DFT results

[DFT-r2SCAN] Re at the Σ19 (116) symmetric tilt grain boundary about [1-10] in bcc Mo, substituting for Mo 2.6 Å from the boundary plane, one solute atom per 0.61 nm² (remark: this method missed its lab check): E_seg relative to a substitutional site in bulk Mo (negative if bound) = -0.16 eV